DFT results

DFT-r2SCAN gives HfTiAg in P4/nmm a maximum ρλ over the transport axes of 26.3 ×10⁻¹⁶ Ω m².